Simulation summary

r²SCAN, intrinsic part, bands filled at 300 K run on P3SSb4 (space group Pm) finished: σSH (r2SCAN, spin ∥ spin current) = 305 ħ/e S/cm, r2SCAN SHC = 174 ħ/e S/cm
r²SCAN+U run on Ge2NiO6Zn (space group C2/c) finished: mean atomic volume = 11.0 Å3/atom